Formula	Symmetry	System	Functional	Remark	Substitution energy [eV]
ilmenite-type ZnSiO3	#148	In dopant on a Zn site, 1 in every 8 substituted	WC	doubtful: it includes the strain energy of another functional's geometry	2.50
Ta2N	#162	Sc dopant on a Ta site, 1 in every 18 substituted	PET-MAD-S 1.6 (machine-learned potential)	-	-0.89
InGa3P3As	#38	Sn dopant on a Ga site (next to 1 As and 3 P), 1 in every 12 substituted	r²SCAN+rVV10	doubtful	1.77
ZrAu2Ga	#225	Cu dopant on an Au site, 1 in every 16 substituted	r²SCAN+D3(BJ)+SOC	-	0.49
WZ InAs	-	Ge dopant on an In site, 1 in every 18 substituted	SevenNet-0 (machine-learned potential)	-	0.54
WMoS3Se	-	Sb dopant on a Se site in a sheet, 1 in every 6 substituted	TM	doubtful: it includes the strain energy of another functional's geometry	2.10
HfSTe	#164	I dopant on a Te site, 1 in every 8 substituted	r²SCAN+D3(BJ)	-	-0.25
Sr2SnO4	Cmce	Cd substituting for Sr, 1 in 8	HSE06	-	4.30
Rh5Pt7	C2/m	Al substituting for Pt (next to 6 Pt and 6 Rh), 1 in 21	OFR2	doubtful: it includes the strain energy of another functional's geometry	-2.50
NaAg3TiTe4	#215	Hg dopant on an Ag site, 1 in every 12 substituted	PBEsol	-	0.64
In5Al2P7	#1	Cd dopant on an In site (site 3 of 5), 1 in every 10 substituted	MACE-MPA-0 (machine-learned potential)	-	0.34
CuIn2Bi2	#15	Ag dopant on an In site, 1 in every 12 substituted	MACE-MPA-0 (machine-learned potential)	-	0.14
HfTaN	#129	Bi dopant on a Ta site, 1 in every 8 substituted	r²SCAN-L	doubtful: it includes the strain energy of another functional's geometry	3.18
LaPd2SbP	#67	Ag dopant on a Pd site (5-fold site), 1 in every 12 substituted	PBEsol	-	1.55
Ti4SnTe8	#166	Se dopant on a Te site (4-fold site), 1 in every 16 substituted	r²SCAN	-	-0.74
antiferrodistortive SrTiO3	-	Te dopant on a Ti site, 1 in every 8 substituted	r²SCAN	-	8.99
V3Cr4	#148	Mn dopant on a Cr site (next to 8 Cr), 1 in every 16 substituted	rMS-RPBEl	doubtful: it includes the strain energy of another functional's geometry	-0.22
Ta2Fe3Ga	#194	Hg dopant on a Ga site, 1 in every 6 substituted	MACE-MPA-0 (machine-learned potential)	-	2.63
La2Ni4GeP3	#35	As dopant on a P site (site 3 of 3), 1 in every 9 substituted	PBEsol	-	0.47
VSn3S6Se2	P2/m	Pb substituting for Sn (site 2 of 3), 1 in 6	LDA	doubtful: it includes the strain energy of another functional's geometry	0.70
AlB2PAs2	Imm2	S substituting for As, 1 in 18	r²SCAN	-	1.09
ScGa2AlN4	Amm2	Se substituting for N (next to 1 Al, 2 Ga and 1 Sc), 1 in 16	vdW-DF-cx	doubtful: it includes the strain energy of another functional's geometry	3.33
InGa5P4As2	C222	Zn substituting for Ga (site 1 of 3), 1 in 10	MACE-MPA-0+D3(BJ) (machine-learned potential)	-	0.38
Np2Pd2In	#127	Ga dopant on an In site, 1 in every 6 substituted	PET-OMat-S (machine-learned potential)	not the ground state	0.05